SmSF [P4/nmm] by DFT (r2SCAN) -> Sm RMS displacement per axis at 0 K 0.032 Å, S RMS displacement per axis at 0 K 0.048 Å, F RMS displacement per axis at 0 K 0.059 Å
CsGa3(SeO3)2F6 [P6_3mc] by DFT (r2SCAN) -> Cs RMS displacement per axis at 0 K 0.050 Å, Ga RMS displacement per axis at 0 K 0.039 Å, Se RMS displacement per axis at 0 K 0.039 Å, O RMS displacement per axis at 0 K 0.062 Å, F RMS displacement per axis at 0 K 0.063 Å
CrUO4 [Pbcn] by r2SCAN+U -> Cr RMS displacement per axis at 0 K 0.036 Å, U RMS displacement per axis at 0 K 0.025 Å, O RMS displacement per axis at 0 K 0.056 Å
Co2C [Pnnm] by DFT (r2SCAN) -> Co RMS displacement per axis at 0 K 0.038 Å, C RMS displacement per axis at 0 K 0.053 Å
YRuSi [Pnma] by DFT (r2SCAN) -> Y RMS displacement per axis at 0 K 0.038 Å, Ru RMS displacement per axis at 0 K 0.035 Å, Si RMS displacement per axis at 0 K 0.048 Å
BaMnGaF7 [C2/c] by r2SCAN+U -> Ba RMS displacement per axis at 0 K 0.040 Å, Mn RMS displacement per axis at 0 K 0.048 Å, Ga RMS displacement per axis at 0 K 0.039 Å, F RMS displacement per axis at 0 K 0.066 Å
K6MnTe4 [P6_3mc] by r2SCAN+rVV10 -> K RMS displacement per axis at 0 K 0.069 Å, Mn RMS displacement per axis at 0 K 0.052 Å, Te RMS displacement per axis at 0 K 0.047 Å
Mg3Sb2 [P-3m1] by r2SCAN+rVV10 -> Mg RMS displacement per axis at 0 K 0.067 Å, Sb RMS displacement per axis at 0 K 0.042 Å